Computed values

| compound | symmetry | system | theory | remark | result |
|---|---|---|---|---|---|
| Sc₂CoPt₃Ag₂ | Fmmm, orthorhombic | - | DFT-LDA | - | calculated VBM–CBM gap 0.00 eV |
| Y2AgSi | Amm2 | - | MACE-MPA-0 (machine-learned potential) | without LO-TO splitting | highest-frequency Γ mode without LO–TO splitting 213 cm-1 |
| AuGaTe₂ | P1, triclinic | - | TM | doubtful: it includes the strain energy of another functional's geometry | formation energy from the elements -0.13 eV/atom |
| TiAu₄ | I4/m, tetragonal | -0.75% uniaxial strain along [100] | r²SCAN+SOC | - | N(E) within ~0.2 eV of E_F 0.626 states/eV per atom |